compound & space group & method & result \\
\hline
IrV$_2$C & R3m & r²SCAN & lattice constant a 2.835 Å; cell length c 19.62 Å; ρ 11.16 g/cc; mean nearest-neighbour distance 2.160 Å; minimum first-shell distance around Ir 2.663 Å; longest Ir bond length in the first coordination shell 2.835 Å \\
TlSrO$_6$I & P312 & r²SCAN & electron effective mass m* 0.44 m0 \\